Simulation summary

Q: What does HSE06 with spin-orbit coupling where it matters, at 300 K give for In₃AlP₄ [P4̄3m, cubic]?
A: The HSE06 hole DOS mass is 1.28 m0.

Q: What does DFT-r2SCAN give for Nb₂WMo [Immm, orthorhombic]?
A: The ρ is 11.58 g/cc, the decomposition energy (negative if stable) is 33 meV per atom, the atomization energy per atom is 6.68 eV per atom and the density of states at the Fermi energy is 0.58 per eV per atom.

Task: estimate the DFT-r2SCAN result for La₂Ga₂Se [R3̄m, rhombohedral].
Answer: net spin moment 0.00 Bohr magnetons per atom

Q: What does r2SCAN+rVV10 give for InSb2Te [P4/mmm]?
A: The net spin moment is 0.00 Bohr magnetons per atom.